DFT results

| Formula | Case | Method | Remark | Result |
|---|---|---|---|---|
| stepped Si(001)-(2×1) with rebonded SB steps, H-terminated except at the reaction site | reaction GeH4(g) → GeH3* + H* (dissociative adsorption) at two neighbouring rebonded atoms at a step's foot (bare Si and bare Si), 4.73 nm² simulation cell | RPBE//r2SCAN+rVV10 | not checked against measurements | adsorption energy before reaction (negative if bound) 0.06 eV; reaction energy (from the separated reactants to the product, at the best site found) -2.21 eV |
| OH-terminated amorphous SiO$_{2}$ (4.1 OH/nm²) | reaction O-H* + SiMe3(OEt) → O-SiMe3* + EtOH (first ligand exchange), 1.45 nm² simulation cell | HSE06-D3(BJ)//r2SCAN+rVV10 | not checked against measurements; one patch of a glass that a learned potential made | adsorption energy before reaction (negative if bound) -1.09 eV; reaction energy (from the separated reactants to the separated products) -0.56 eV; reaction energy (from the separated reactants to the adsorbed products, before desorption) -1.24 eV; desorption energy of the gaseous product 0.68 eV |